Simulation summary

formula	system	method	remark	charge state stable throughout the band gap of Si$_{0.5}$Ge$_{0.5}$ [e]
interstitial O near the SiO$_{2}$/Si$_{0.5}$Ge$_{0.5}$(001) interface, with the Si$_{0.5}$Ge$_{0.5}$ strained to Si	within amorphous SiO$_{2}$, 2.4 Å off interface 1, attached to 2 Si in charge state q = 0, to 2 Si in charge state q = -2	HSE06	one site in one model; shallow levels aren't counted; includes a wider rearrangement of the stack; its depth differs with its charge	-2